Simulation summary

We ran r2SCAN on a Ge_Ga center (site 2 of 3) in Y2Pt3PdGa4 (C222) (substituted fraction x = 1/12) and found that its substitution energy is 0.25 eV.
When a V_Al^{×} center in Al2S2Se (I41md) (40-site supercell) is calculated with r2SCAN, the net spin moment of the cell is 1 μB and the largest spin moment on one atom is 0.323 μB.